Calculated properties

double perovskite Sr₂CdTeO₆ by r2SCAN → atomic volume 14 Å3/atom
NiAs-type CuSn (P6₃/mmc) by r2SCAN → E_f 0.0 eV atom⁻¹
Fe4Zn (Fmmm) by r2SCAN → density ρ 7.95 g/cm3, energy relative to the most stable decomposition products 8 meV/atom, atomisation energy per atom 4.02 eV atom⁻¹, DOS at EF 0.52 per eV per atom
Lu2 O4 Sr1 (Pnma), (001)-oriented surface by r2SCAN → VBM depth below vacuum 5.0 eV
MnV2O5 (Cmcm) by HSE06 → calculated bandgap energy 3.6 eV
Ge1 Mn1 Zn1 (P4/nmm) by r2SCAN → compression modulus 71 GPa
HT-clinoenstatite MgSiO₃ by HSE06 → calculated bandgap energy 6.6 eV [measured: MgSiO3 (enstatite, Pbca): band gap = 8.8 eV (300 K, normal-incidence specular reflectance)]
Ba1 Pt3 Si1 (P4mm) by r2SCAN → compression modulus 127 GPa
Al1 Ge2 La1 Li1 (I4̄m2) by r2SCAN → atomic volume 20 Å3/atom
Zr2MnFe3 (R-3m) by r2SCAN → largest site-resolved magnetic moment 2.88 μB, magnetization 0.91 T, Fermi-level spin polarization magnitude 14 %, energetic preference for ferromagnetism over the lowest-lying alternative ordering 88 meV per magnetic atom
Al1 Ni2 Th1 (P6₃/mmc) by r2SCAN → net magnetization 0.0 μB per atom
Fe3 Ni1 P2 (P6̄2m) by r2SCAN → shear elastic modulus 98 GPa, tensile modulus 249 GPa